Q: What does HSE06 with r²SCAN's spin-orbit shift give for MoSeTe/WS₂ bilayer?
A: The theoretical lower sheet's gap is 2.04 eV and the theoretical upper sheet's gap is 1.59 eV.

Task: estimate the HSE06 with r²SCAN's spin-orbit shift result for MoSeTe/W₀.₇₅Mo₀.₂₅S₂ bilayer.
Answer: theoretical lower sheet's gap 2.05 eV and theoretical upper sheet's gap 1.59 eV

Task: estimate the HSE06 with r²SCAN's spin-orbit shift result for PbO/HgI₂ bilayer.
Answer: theoretical lower sheet's gap 2.56 eV and theoretical upper sheet's gap 3.56 eV

Task: estimate the HSE06 with r²SCAN's spin-orbit shift result for MoSi₂N₄/WSe₂ bilayer.
Answer: theoretical lower sheet's gap 1.72 eV and theoretical upper sheet's gap 2.40 eV

Task: estimate the HSE06 with r²SCAN's spin-orbit shift result for WSTe on SnS.
Answer: theoretical lower sheet's gap 2.13 eV and theoretical upper sheet's gap 1.65 eV

Task: estimate the HSE06 with r²SCAN's spin-orbit shift result for SnSb2Te4 on SnS2 (remark: unreliable, as it has next to no gap).
Answer: theoretical lower sheet's gap 2.46 eV and theoretical upper sheet's gap 0.585 eV

Q: What does HSE06 with r²SCAN's spin-orbit shift give for HfS2 on MoS2?
A: The theoretical lower sheet's gap is 2.07 eV and the theoretical upper sheet's gap is 2.01 eV.

Q: What does HSE06 with r²SCAN's spin-orbit shift give for SnO on WSe2?
A: The theoretical lower sheet's gap is 1.72 eV and the theoretical upper sheet's gap is 3.96 eV.

Task: estimate the HSE06 with r²SCAN's spin-orbit shift result for WSSe on phosphorene.
Answer: theoretical lower sheet's gap 1.55 eV and theoretical upper sheet's gap 1.90 eV

Task: estimate the HSE06 with r²SCAN's spin-orbit shift result for PtTe₂/In2Se3-tet bilayer.
Answer: theoretical lower sheet's gap 1.50 eV and theoretical upper sheet's gap 0.646 eV

Q: What does HSE06 with r²SCAN's spin-orbit shift give for GeH/GaSe bilayer?
A: The theoretical lower sheet's gap is 2.98 eV and the theoretical upper sheet's gap is 1.95 eV.

Q: What does HSE06 with r²SCAN's spin-orbit shift give for SnO/PtSe₂ bilayer?
A: The theoretical lower sheet's gap is 1.74 eV and the theoretical upper sheet's gap is 3.96 eV.

Q: What does HSE06 with r²SCAN's spin-orbit shift give for LaOBr/HfSe₃ bilayer?
A: The theoretical lower sheet's gap is 1.05 eV and the theoretical upper sheet's gap is 5.54 eV.

Q: What does HSE06 with r²SCAN's spin-orbit shift give for MoSTe/ZrSe₂ bilayer (remark: unreliable, as it has next to no gap)?
A: The theoretical lower sheet's gap is 1.08 eV and the theoretical upper sheet's gap is 1.49 eV.

Task: estimate the HSE06 with r²SCAN's spin-orbit shift result for PtTe₂/WTe₂ bilayer.
Answer: theoretical lower sheet's gap 1.14 eV and theoretical upper sheet's gap 0.646 eV

Q: What does HSE06 with r²SCAN's spin-orbit shift give for SnO on Mo0.5W0.5Se2?
A: The theoretical lower sheet's gap is 1.76 eV and the theoretical upper sheet's gap is 3.96 eV.